We ran HSE06 on RuOsAl6 (Cmmm, orthorhombic) and found that its formation energy is -0.6 eV/atom.
We ran r2SCAN+rVV10 on arsenopyrite-type FeAsSe and found that its B0 is 141 GPa.